Simulation summary

LiGaSe2 (Pna21) was studied in DFT-r2SCAN, where its maximum longitudinal piezoelectric modulus e equals 0.11 C/m2, its piezoelectric coefficient d$_{33}$ maximized over crystal orientation equals 2.4 pC/N, its highest shear-mode piezoelectric charge coefficient equals 6.2 pC/N, its absolute value of the hydrostatic piezoelectric charge coefficient equals 0.9 pC/N, its maximum longitudinal piezoelectric voltage coefficient equals 33.2 mV m/N and its highest thickness coupling coefficient k_t² equals 0.2 %. CuSnIrS4 (Imma) was studied in r²SCAN with spin–orbit coupling (remark: The undoped crystal's own electrons and holes change the coefficient by 10 μV/K or more up to 10¹⁹ per cm³ at 900 K, and the second set's often at heavier doping and lower temperature too. Those values hang on the gap, and on giving electrons and holes the same relaxation time. r2SCAN usually makes a gap too narrow. HSE06 gives these bands a gap of 1.54 eV), where its undoped conductivity σ divided by scattering time τ at 600 K equals 0.00072 ×10¹⁸ per Ω m s and its undoped conductivity σ divided by scattering time τ at 900 K equals 0.028 ×10¹⁸ per Ω m s.